Calculated properties

Crystal & Symmetry & System & Theory & Long-wavelength refractive index (IPA) & Static birefringence Δn (IPA) \\
\hline
Ti2HgO5 & P-1 & gap: HSE06, wavelength: 589, thickness: 500 & r²SCAN with independent particles and HSE06's gap, at long wavelengths & 2.21 & 0.249 \\
Fe5O6 & P2_1 & gap: own, wavelength: 589, thickness: 30 & r²SCAN+U with independent particles and r²SCAN+U's gap, at long wavelengths & 2.54 & 0.318 \\